Formula	Symmetry	System	Functional	Remark	Result
C3Si5	P-43m	(001) plane strained biaxially by +3%, remaining dimensions unchanged	Tersoff (force field)	-	energy relative to the unstrained cell 33.91 meV/atom; mean in-plane stress, positive in tension 12.28 GPa
B4N3P	P-6m2	-	PBEsol+D3(BJ)	-	calculated smallest direct gap 0.410 eV
Al2As3Ga2Sb	Amm2	-	PBEsol	-	hole mass (harmonic mean over directions) 0.114 m_e; shear modulus (Hill average) 37.34 GPa; Young's modulus (Hill average) 93.96 GPa
TaW2ReSe8	Pmm2	-	PBE	doubtful	largest spin moment on one atom 0.000 μB